At the optB88-vdW//r²SCAN+rVV10 level, the reaction O-H* + Mo(MeCp)(CO)2(NO) → O-Mo(CO)2(NO)* + MeCpH (Mo(MeCp)(CO)2(NO) = dicarbonyl(methylcyclopentadienyl)(nitrosyl)molybdenum) at a full inhibitor layer of acetic acid (bound by AcOH + OH* → C2H3O2* + H2O; 3.4 per nm²), less one molecule per cell, on amorphous SiO2 with 4.1 OH per nm² (1.45 nm² cell) (remark: not checked against measurements; a higher saddle may lie on the way; an unconfirmed saddle; one patch of a glass that a learned potential made; the slab has a lower form) shows an ETS − E(separated reactants) of 0.61 eV, a reaction barrier from the adsorbed state of 1.55 eV and a transition-state energy difference between the inhibited and uninhibited surfaces (inhibited − uninhibited, each at its best site) of 0.18 eV. At the HSE06-D3(BJ)//r²SCAN+rVV10 level, the reaction O-[C3H9Si]* + Ru(EtCp)2 → O-Ru(EtCp)* + [C3H9Si]EtCp (Ru(EtCp)2 = bis(ethylcyclopentadienyl)ruthenium) at a full inhibitor layer of (dimethylamino)trimethylsilane (bound by SiMe3(NMe2) + H* → SiC3H9* + C2H7N; 2.3 per nm²), less one molecule per cell, on rutile SnO2(110) terminated by 4.7 terminal and 4.7 bridging OH groups per nm² (slab cell with a surface area of 1.29 nm²) (remark: not checked against measurements; a higher saddle may lie on the way; from a constrained structure, not a true saddle; may be too low, as electrons probably enter the slab's coarsely sampled conduction band; sensitive to the slab's thickness; the true top may be higher) shows an ETS − E(separated reactants) of 2.87 eV. According to rev-vdW-DF2//r²SCAN+rVV10, the reaction W(CO)6 → W(CO)5* + CO* at a full inhibitor layer of aniline (bound by aniline → C6H6N* + ½ H2; 4.5 per nm²) on bare TiN(100) (1.78 nm² cell) (remark: not checked against measurements; an unconfirmed saddle) has an ETS − E(separated reactants) of 2.18 eV and a transition-state energy difference between the inhibited and uninhibited surfaces (inhibited − uninhibited, each at its best site) of 2.79 eV. According to r²SCAN+rVV10, the reaction [C4H9Si]H* + Ru(EtCp)2 → [C4H9Si]Ru(EtCp)* + EtCpH (Ru(EtCp)2 = bis(ethylcyclopentadienyl)ruthenium) at a full inhibitor layer of butylsilane (bound by SiH3(nBu) → SiC4H10* + H2; 6.3 per nm²), less one molecule per cell, on clean (0001) facet of Ru (slab cell with a surface area of 1.57 nm²) (remark: not checked against measurements; from a constrained structure, not a true saddle; the reference layer relaxed to a lower form) has an ETS − E(separated reactants) of 8.10 eV and a reaction barrier from the adsorbed state of 8.74 eV.